Simulation summary

## SnSiO$_4$ (Cmmm)
GGA-PBE results
calculated band gap: 2.17 eV

## Ga$_6$Se$_5$S, two-dimensional structure
HSE06@PBE results
calculated band gap: 2.64 eV

## Sn$_5$STe$_4$ (I4/mmm), -0.75% axial strain in the [001] direction
DFT-LDA results
calculated band gap: 0.00 eV

## NaCuSe (P4/nmm)
r2SCAN+rVV10 results
calculated band gap: 0.58 eV